With DFT-r2SCAN, we obtain for VW2MoSi8 (No. 123) (remark: doubtful: it includes the strain energy of another functional's geometry) a formation energy of -0.37 eV per atom.
Calculations on Mn2IrSi2 (No. 58) with DFT-PBE yield a lattice parameter along the a axis of 7.595 Å, a cell length b of 10.53 Å and a c-axis lattice parameter of 3.389 Å.